DFT results

## Ti2Rh [I4/mmm], Lu substituting for Rh, 1 in 9
r2SCAN results
substitution energy: 3.9 eV

## Ba3CaNi [R-3m], Zn substituting for Ni, 1 in 7
PBEsol results
substitution energy: 0.0 eV

## Ni6Zn2C [Fm-3m], Ag substituting for Zn, 1 in 8
WC results
remark: doubtful: it includes the strain energy of another functional's geometry
substitution energy: 1.8 eV

## PtPdCu6 [P4/mmm], Zn substituting for Pd, 1 in 4
PET-OMat-S (machine-learned potential) results
substitution energy: 0.1 eV

## MgO2 [Pa-3], P substituting for Mg, 1 in 8
r2SCAN results
remark: doubtful: two programs disagree under PBEsol
substitution energy: 5.1 eV

## CaMg2N2 [P-3m1], substitutional Bi impurity at the N site, 1 of 12 replaced
PET-OMat-S (machine-learned potential) results
substitution energy: 4.2 eV

## Sc8C3O [R-3m], In substituting for Sc (next to 3 C), 1 in 16
PBEsol results
substitution energy: 1.5 eV

## Ca2SrZn2 [C2/m], substitutional Ba impurity at the Sr site, 1 of 5 replaced
SOGGA results
remark: doubtful: it includes the strain energy of another functional's geometry
substitution energy: 0.1 eV

## CaCd2Cs2Te4 [P-1], substitutional Sr impurity at the Cs site, 1 of 8 replaced
HSE06 results
remark: doubtful
substitution energy: 0.9 eV

## MoTe6W2 [P-6m2], substitutional Bi impurity at the Mo site, 1 of 4 replaced
r2SCAN results
remark: doubtful: it includes the strain energy of another functional's geometry
substitution energy: 3.8 eV

## Cu5Mo [P4/mmm], substitutional Pd impurity at the Cu site (site 2 of 3), 1 of 45 replaced
PET-MAD-S 1.6 (machine-learned potential) results
substitution energy: -0.4 eV

## BO3Tl3 [P63/m], substitutional Ga impurity at the B site, 1 of 4 replaced
HSE06 results
remark: doubtful: it includes the strain energy of another functional's geometry
substitution energy: 2.7 eV